[r2SCAN+rVV10] amorphous SiO₂ with a surface OH density of 4.1 nm⁻², band of the symmetric Si-O stretch of OH bonded to Si (one mode per cell) at the reacting site before the step O-H* + (O)2Hf(C5H5)(NMe2)* → (O)3Hf(C5H5)* + HNMe2 (earlier: HfCp(NMe2)3 binds at O-H and loses NMe2 as HNMe2, then the grafted group loses NMe2 as HNMe2 to another O-H), A_cell = 1.5 nm² (remark: not checked against measurements; one small patch, and a learned potential made the glass): integrated IR absorption intensity per cell, polarised along the surface normal = 46 km/mol